First-principles data

Compound, Space group, Case, Functional, Atoms-in-molecules (AIM) charge of one hafnium atom 2.8 Å from the defect's center [e], Atoms-in-molecules (AIM) charge of one hafnium atom 2.9 Å from the defect's center [e], Atoms-in-molecules (AIM) charge of one hafnium atom 3.1 Å from the defect's center [e], Atoms-in-molecules (AIM) charge of one hafnium atom 3.2 Å from the defect's center [e], Atoms-in-molecules (AIM) charge of one oxygen atom 3.2 Å from the defect's center [e], Atoms-in-molecules (AIM) charge of one oxygen atom 3.3 Å from the defect's center [e]
monoclinic HfO₂, P2₁/c, "Ag interstitial defect, in the q = +1 charge state", DFT (r2SCAN), 2.61, 2.63, 2.65, 2.65, -1.35, -1.36